Q: What does optB86b-vdW give for hcp thulium (remark: 4f moments left out)?
A: The μ_spin(Tm) is 0.00 Bohr magnetons.
Experiment gives it an ordered moment of 7 μB (hexagonal, for Tm, neutron diffraction).